DFT results

compound, space group, case, functional, vacuum work function [eV], observed
YRhSb, P-62m, (30-32) surface, r²SCAN, 3.72, -
Nb₂V₄InSn, #59, (001)-oriented surface, r²SCAN, 4.52, -
Hf₅NbC₆, #12, (131)-oriented surface, r²SCAN, 3.76, -
Mn₂IrAl, #123, (111)-oriented surface, r²SCAN, 4.29, -
zinc-blende vanadium nitride, #216, (110)-oriented surface, r²SCAN, 4.29, VN (Fm-3m): work function 3.56 eV
UTi, #51, (106)-oriented surface, GGA-PBEsol, 4.00, -
CoSi, P21/c, "(010) surface, no spin", r²SCAN, 4.58, CoSi (P213): work function 4.87 eV (polycrystal)
tricobalt boride (Co₃B), #63, (023)-oriented surface, r²SCAN, 4.84, -
Fe₆CSb₂, #164, (101̄0)-oriented surface, r²SCAN, 4.40, -
La₉Co₂Bi₉, #139, (001)-oriented surface, GGA-PBEsol, 3.75, -
Ir₄GaAl₂, #139, (001)-oriented surface, r²SCAN, 4.52, -
Ni₁₃Pt₂, #2, (103)-oriented surface, r²SCAN, 4.88, -
Cr₂Ru₃Al, #164, (213̄2)-oriented surface, GGA-PBEsol, 4.42, -
Sc₂Mn₃Fe, #63, (110)-oriented surface, r²SCAN, 3.43, -
Ni₂Pd₁₆B₃, #12, (110)-oriented surface, r²SCAN, 4.41, -
Zr3Co, Cmcm, (021) surface, r²SCAN, 3.19, -
TaNiB, Pnma, "(112) surface, no spin", r²SCAN, 4.57, -
orthorhombic dimanganese boride, -, (130)-oriented surface, r²SCAN, 4.81, -
IrCuZn₃, #65, (100)-oriented surface, r²SCAN, 4.02, -
Zn₂SnSb₂, #12, (911̄)-oriented surface, r2SCAN+rVV10, 4.92, -
Mn₂Co, #139, (001)-oriented surface, r²SCAN, 3.98, -
BiIr₂O₆, #162, (0001)-oriented surface, r²SCAN, 4.39, -
Li₂CdSnGe, #74, (010)-oriented surface, r²SCAN, 3.58, -
BaTaO3, Pm-3m, (111) surface, GGA-PBEsol, 2.74, -